First-principles data

PdPtCu2 (P4/mmm)
functional: r2SCAN
imaginary part of the dielectric constant due to interband transitions at 3 eV: 10
imaginary part of the dielectric constant due to interband transitions at 5 eV: 4.8

Mo2Cu3O10 (P21/c)
functional: r2SCAN
principal EFG component V_zz at the Mo site: 2.57 ×10²¹ V/m²
EFG asymmetry parameter η at the Mo site: 0.55
magnitude of the Mo quadrupole coupling constant: 1.36 MHz
frequency of the uppermost Mo NQR line: 0.389 MHz

CsEuSe2O8 (R-3), Eu-151 Moessbauer spectrometry
functional: r2SCAN
Eu isomer shift relative to EuF3: 1.3 mm/s

Pd4RuTi3 (P4/mmm)
functional: r2SCAN
DOS at the Fermi level: 0.47 per eV per atom